DFT results

PET-MAD-S 1.6 (machine-learned potential) gives ZnAuCuSiSe₄ in I4̄, #82 an atomic volume of 22.4 A^3/atom.
rev-vdW-DF2 gives Zn3CdS2Se2 in Cm an atomic volume of 23.2 A^3/atom.